First-principles data

crystal; space group; system; theory; remark; result
trigonal Ga₆PAs₂Sb₃; P3m1; -; B3PW91; doubtful; calculated ε(lowest unoccupied) − ε(highest occupied) 0.173 eV
tetragonal Y₅NiAu₄; P4/mmm; (1 0 1) surface plane, 6.9 Å thick layer; r2SCAN meta-GGA; -; average DOS within approximately ±0.2 eV of the Fermi level 0.711 states/eV per atom
monoclinic KScTi₂O₆; C2/c; -; HSE06 hybrid DFT; -; minimum nearest-neighbour distance 1.781 angstrom
BaTl2S2; R-3m; In substituting for Tl, 1 in 14; rVV10; -; "calculated largest eigenvalue gap in the neighborhood of the Fermi level 1.552 eV; calculated ε(lowest unoccupied) − ε(highest occupied) 1.552 eV"
tetragonal La₂ScTe₂S₂; I4/mmm; -; DFT (PBEsol); without LO-TO splitting; highest-frequency Γ mode without LO–TO splitting 483 cm-1
hexagonal PdAu₆Sn; P6̄m2; neutral gold monovacancy (site 2 of 2), pure-element reservoirs, 24-atom supercell; r2SCAN meta-GGA; -; formation energy E_f 0.36 eV
Fr4ZrTe4; Fmm2; -; r2SCAN meta-GGA; -; volume per atom 54.3 Å³/atom
orthorhombic AGSe; -; -; DFT (PBEsol); -; average electron effective mass 0.05 m₀
tetragonal SrMg₂In₉; P4/mmm; gold substitutional on magnesium, 1 out of 8; DFT-LDA; -; average DOS within approximately ±0.4 eV of the Fermi level 0.436 states/eV per atom
orthorhombic CaMg₄Rh; Pmma; neutral oxygen at an interstitial site, pure-element reservoirs, 48-atom supercell; r2SCAN meta-GGA; -; formation energy E_f -4.88 eV
Ca2SnGeSe4; P2/m; neutral Se vacancy (next to 3 Ca, 2 Ge and 1 Sn), 32-atom cell; DD-RSH-CAM; -; "calculated largest eigenvalue gap in the neighborhood of the Fermi level 1.232 eV; calculated ε(lowest unoccupied) − ε(highest occupied) 1.232 eV"
monoclinic RbGeFBr₂; P2₁/m; indium substitutional on germanium, 1 out of 6; HSE06 hybrid DFT; -; "length of lattice vector a 5.752 angstrom; unit-cell edge length b 8.161 angstrom; c lattice constant 8.189 angstrom; average distance from the dopant site to its nearest neighbor 2.026 angstrom; change in average atomic volume 0.336 %"
tetragonal Hg₂ZnSTe₂; I4̄m2; (1 0 0) surface plane, 6.5 Å thick layer; HSE06 hybrid DFT; -; calculated Eg 1.45 eV
tetragonal Ta₇Mo; I4/mmm; (1 0 0) surface plane, 6.9 Å thick layer; DFT (PBEsol); -; γ_surf 2.70 J/m^2
Mo3Cr4; I4/mmm; -; DFT-LDA; doubtful: it includes the strain energy of another functional's geometry; ΔEf 0.12 eV atom⁻¹
Cs4KH5; R-3m; (11-20) surface, 8.6 Å film; DFT-LDA; -; γ_surf 0.32 J/m^2